monoclinic AuPd5 (C2/m), (010) slab, 4.1 Å thick
functional: optB88-vdW
remark: doubtful
density of states within about 0.2 eV of the Fermi level: 2.333 states/eV per atom